DFT results

[rev-vdW-DF2] formation of Mo(NH)F₂* and HF* from Mo(NH)F₃* and H* on the (001) facet of β-Mo₂N terminated by both molybdenum and nitrogen (remark: this method missed its lab check): ETS − EIS, with the reactants adsorbed separately as the initial state = 2.35 eV
[HSE06 hybrid DFT] α-Si₃N₄ [P31c], phosphorus in an interstitial position (Pᵢ): shortest P–N bond length, q = +3 = 1.81 Å, shortest P–N bond length, q = +2 = 1.79 Å, shortest P–N bond length, q = +1 = 1.85 Å, shortest P–N bond length, q = 0 = 1.85 Å, shortest P–N bond length, q = -1 = 1.89 Å, shortest P–Si bond length, q = -3 = 2.17 Å
[harmonic transition-state theory on RPBE//rev-vdW-DF2] HCOOH(ads) → COOH(ads) + H(ads) on Rh(111) at a CH₂CHCH₂ precoverage of 3.0 nm⁻², surface cell area 1.01 nm²: 300 °C reverse rate constant per site at unit coverages, log10(k/s⁻¹) = 3.6
[RPBE-D3//r2SCAN+rVV10] MgCp2 adsorbed on Si(100)-(2×1), with one OH and one H on each dimer, and every OH on the same side of the row, associative (non-dissociative) adsorption at 0.85 nm⁻² (remark: not checked against measurements): adsorption energy E_ads (negative = exothermic) = -0.54 eV
[rev-vdW-DF2] tetragonal MoSi₂(112) slab with Si termination and a NH₂ adsorbate layer, surface cell area 1.24 nm² (remark: not checked against measurements): mean energy of formation per adsorbate from NH₃(g) and H₂(g) at 0.8 per nm² = -1.00 eV
[HISS] zinc-blende SiGe [F-43m], vacancy of Si, an ordered alloy, net spin 1 μB at charge +1 and 0 μB at charge 0 (remark: the spin is unsure; a lower electronic state was found; such values missed their lab check): reorganization energy in charge state +1, from the optimized geometry of charge state 0 = 0.40 eV, S (q = +1, from the q = 0 geometry) = 35, effective phonon energy ħΩ in charge state +1, along the +1/0 configuration coordinate = 11 meV, reorganization energy in charge state 0, from the optimized geometry of charge state +1 = 0.37 eV, S (q = 0, from the q = +1 geometry) = 38, effective phonon energy ħΩ in charge state 0, along the +1/0 configuration coordinate = 10 meV
[r2SCAN meta-GGA] H_i close to the Si(001)–Si₃N₄ boundary, 7.2 Å into the Si from interface 1, bonded to 2 Si at charge +1, bonded to 1 Si at charge -1, Fermi level at the VBM of Si, against H2 molecules (remark: one site in one model; not checked against measurements): defect formation energy in charge state +1 = 0.99 eV, defect formation energy in charge state 0 = 1.61 eV, defect formation energy in charge state -1 = 2.11 eV
[RPBE//rev-vdW-DF2] scission of SiCl₃CH₃* into SiCl₂CH₃* and Cl* on Si-terminated MnP-type RhSi(011) (cell axes ordered b < a < c): apparent activation barrier, referenced to the gas-phase reactant = 1.49 eV
[r2SCAN + Kubo-Greenwood on PBEsol geometries] Mo₃Al [Pm3̄n], random distribution of aluminum vacancies, mean over directions with stationary atoms, defect-to-lattice-site ratio 6.2:100, or 25% of the aluminum positions (remark: not checked against measurements): ρ0 = 80.4 μΩ cm, specific residual resistivity of the defects ρ0/c = 13 μΩ cm per % of sites
[HSE06 hybrid DFT] alpha-Al2O3 [R-3c], interstitial C, charge +1, spin 1/2, about C1 symmetry, nucleus: Al with 6 O at 1.84 to 2.03 Å, 2.5 Å from the atom with the most spin (remark: this charge is never the stable one; the isotropic part lacks core polarization): aluminum-27 A-tensor principal value closest to zero = 16.2 MHz, intermediate-magnitude principal value of the ²⁷Al hyperfine tensor = 17.1 MHz, ²⁷Al principal hyperfine constant Aii (largest in magnitude) = 21.0 MHz
[r2SCAN meta-GGA] alpha-quartz GeO₂, substitutional fluorine on the oxygen site (F_O), charge -1, atom: F with 1 Ge at 1.88 Å, part of the defect: net Bader charge on F in the ground state = -0.79 e
[r2SCAN+rVV10] P21/c HfO₂ co-doped with 6.25% La and 6.25% Gd on the cation sublattice, charge-compensated by vacancies on 3.12% of O sites, cell and ions relaxed to zero stress, single Hf₂₈La₂Gd₂O₆₂ SQS cell: effective coordination number around La = 6.4, mean bond length at La sites = 2.397 Å, effective coordination number around Hf = 6.5, mean bond length at Hf sites = 2.122 Å, effective coordination number around Gd = 6.4, mean bond length at Gd sites = 2.297 Å
[ωB97M-V//PBE0-D3(BJ)] gas-phase reaction Ir(acac)3 → Ir(acac)2 + acac, acac: acetylacetonate (remark: not checked against measurements): ΔHr(T = 298 K) = 311.5 kJ mol⁻¹
[ωB97M-V//ωB97X-D3(BJ)] abstraction reaction RhH(CO)₄ + CH₃ → Rh(CO)₄ + CH₄ in the gas phase (remark: this method missed its lab check on transition metals' reaction enthalpies): ΔHr(T = 298 K) = -150.7 kJ mol⁻¹, Gibbs free energy of reaction at 100 °C and 1 bar = -149.2 kJ mol⁻¹, Gibbs free energy of reaction at 200 °C and 1 bar = -148.4 kJ mol⁻¹, Gibbs free energy of reaction at 300 °C and 1 bar = -147.2 kJ mol⁻¹, Gibbs free energy of reaction at 400 °C and 1 bar = -145.9 kJ mol⁻¹
[PBE0-D3(BJ) on r2SCAN+rVV10 geometries] AlN glass, reaction Al-N + H2O → Al-OH + H-N of one molecule with one Al-N bond, one representative bond of length 1.83 Å between the attacked Al (bound to 4 N) and the departing N (bound to 4 Al, at 104°, 108° and 114° to the bond) (remark: a learned potential made the glass): computed gamma-point energy gap of the simulation cell before exposure to the molecule = 4.21 eV
[r2SCAN meta-GGA] InGaZnO₄ in a low-density amorphous state at 4.75 g/cm³, O atom (neighbours Ga at 1.83 Å (which has 4 O), Ga at 1.85 Å (4 O), In at 2.18 Å (5 O), In at 2.40 Å (6 O); 2.96 Å from the defect) at interstitial H (charge -1; as H on metal; nearest metals Ga at 1.6 Å, In at 2.9 Å, Zn at 2.9 Å, In at 3.1 Å and Zn at 3.1 Å) (remark: such values missed their lab check; a learned potential made the glass; the structure isn't a minimum in HSE06; usually not the lowest form at this charge; includes a lasting rearrangement of the glass; the sign means little, as η is near 1): nuclear quadrupole coupling constant C_Q of ¹⁷O = 2.52 MHz, ηQ = 0.91
[optB88-vdW//rev-vdW-DF2] CH₄ adsorbed on the N-terminated (101̄1) surface of ε-TaN (remark: the same calculation in rev-vdW-DF2 missed its lab check): E_ads (negative if bound) = -0.46 eV
[LAK on r2SCAN geometries] amorphous In-Ga-Zn oxide (In:Ga:Zn = 3:1:1), O atom (bonded to 2 In and 1 Ga; 3.77 Å from the defect) at an O vacancy (charge 0; the missing O was bonded to 3 In; nearest metals In at 1.9 Å, In at 1.9 Å, In at 2.0 Å, Ga at 3.5 Å and In at 3.8 Å) (remark: such values missed their lab check; a learned potential made the glass): nuclear quadrupole coupling constant C_Q of ¹⁷O = 5.03 MHz
[r2SCAN meta-GGA] amorphous ternary oxide containing indium and gallium in a mole ratio of 2 to 1, O atom (bonded to 3 In and 1 Ga; 3.40 Å from the defect) at interstitial H (charge +1; as a hydroxyl; nearest metals Ga at 2.5 Å, Ga at 2.6 Å, In at 2.7 Å, In at 2.8 Å and In at 2.9 Å) (remark: such values missed their lab check; a learned potential made the glass): nuclear quadrupole coupling constant C_Q of ¹⁷O = -2.59 MHz, ηQ = 0.29
[r2SCAN+rVV10 with PBEsol's Born charges and ε∞] anatase phase of TiO₂, single-domain C2/m phase at 0 K, (101) thin film with +3% in-plane biaxial strain, axes as in undistorted anatase, strain held fixed (remark: this method missed its lab check): directionally averaged static relative permittivity εr = 70.8, static εr perpendicular to the film surface = 44.2, static εr (E ∥ a) = 48.9, static dielectric constant along b = 135, εc(0) = 28.3
[HSE06 hybrid DFT] LaAu₂ [P6/mmm], r2SCAN-relaxed structure (remark: the lattice has imaginary phonons at 295 K in one or more functionals): ρ₀λ product along a (constant mean free path approximation) = 11.0 ×10⁻¹⁶ Ω m², product of bulk resistivity and electron mean free path for current along c, with constant mean free path = 16.8 ×10⁻¹⁶ Ω m², ρ·λ (constant-MFP model, with ρ taken as 3/Tr σ) = 12.4 ×10⁻¹⁶ Ω m²
[optB88-vdW//rev-vdW-DF2] PH₂/CoSi₂(111) (Si-terminated) (remark: the same calculation in rev-vdW-DF2 missed its lab check): formation energy (reference species: PH₃(g), H₂(g)) = -0.96 eV
[harmonic transition-state theory on RPBE//rev-vdW-DF2] the reaction CCHCHO* → CHCHC* + O* on Ir(111): log10(kf/s⁻¹) at 200 °C = -4.5, log10(kf/s⁻¹) at 300 °C = -1.5, log10(kf/s⁻¹) at 400 °C = 0.7, 300 °C reverse rate constant per site at unit coverages, log10(k/s⁻¹) = 2.3
[rev-vdW-DF2] adlayer of Me-amd on Ru/Si-terminated CsCl-type RuSi(110), 0.97 nm² cell, Me-amd: N,N'-dimethylacetamidinate (remark: not checked against measurements; the surface itself rearranges; at best metastable in rev-vdW-DF2; a forced packing, past saturation): integral formation energy per adsorbate at 5.1 nm⁻² coverage, vs. CH₄(g), NH₃(g) and H₂(g) = 5.17 eV